We ran PBEsol on a neutral C-on-B antisite in UB2C (space group Pmma) (32-atom cell, from the pure elements) and found that its formation energy is 1.1 eV.